Computed values

tetragonal Mn5Ta4Ti (space group P4/mmm) / PET-OMat-S (machine-learned potential) / Hill shear modulus: 95.55 GPa / Young's modulus (Voigt–Reuss–Hill average): 249.5 GPa / second-order elastic constant C11: 402.7 GPa / second-order elastic constant C12: 121.9 GPa / second-order elastic constant C13: 119.0 GPa / second-order elastic constant C33: 401.5 GPa
tetragonal Br4Np (space group I41/amd) / DFT (r2SCAN) / atomic volume: 32 Å^3/atom
La6AgAuO12 (space group C2/m), -1.5% biaxial strain in the (001) plane / hybrid DFT (HSE06) / longest Ag–neighbour distance in the first coordination sphere: 1.981 Å / lattice strain perpendicular to the (001) planes: 1.708 %
BSc3N4 (space group Imm2) / RPA@r2SCAN / formation energy from the elements: -1.3 eV/atom
trigonal ordered Sn0.5Ge0.5Pb5 (space group P3m1) / DFT (r2SCAN) / density ρ: 7.881 g/cm^3 / average distance from each atom to its closest neighbor: 2.918 Å / cell length a: 4.824 Å / c: 23.66 Å / average of the 4 shortest interatomic distances from the Pb site: 2.970 Å
triclinic BGaIn2NP3 (space group P1), ε_biax = -1% in the (010) plane / DFT (r2SCAN) / atomic volume: 17 Å^3/atom
tetragonal CuIrO4 (space group I41md) / DFT (r2SCAN) / bulk elastic modulus: 217 GPa
Ag6Si (space group R-3m) / SevenNet-l3i5 (machine-learned potential) / lowest optical phonon frequency at Γ (imaginary shown as negative): 29.49 cm⁻¹